In6P5As (P-4m2, No. 115) / SCAN (remark: doubtful: it includes the strain energy of another functional's geometry) / formation energy from the elements: -0.33 eV per atom